DFT results

crystal & case & method & result \\
\hline
Ti(N(CH3)2)3Cp adsorbed on Si-terminated C54-TiSi2(111) precovered with 17.6 Ti per nm² & slab area 1.82 × 10⁻¹⁴ cm² per cell & rev-vdW-DF2 & maximum C–H bond distance in the adsorbate 1.17 Å; maximum Ti–C bond distance in the adsorbate 2.59 Å; maximum C-C bond length within the adsorbate 1.53 Å \\
CH₃Cl adsorbed on θ-CuAl₂(101) (Al/Cu-terminated) & - & rev-vdW-DF2 & maximum C–H bond distance in the adsorbate 1.10 Å; d_C–Cl of the adsorbed species 1.80 Å \\